Simulation summary

GFN1-xTB (tight binding) predicts that W4Se7Te [P3m1, No. 156] (biaxial ε_∥ = -1%, (0001) plane) has an energy difference ΔE with respect to the unstrained lattice of 2.412 meV atom⁻¹ and a mean in-plane stress (negative in compression) of -2.099 GPa.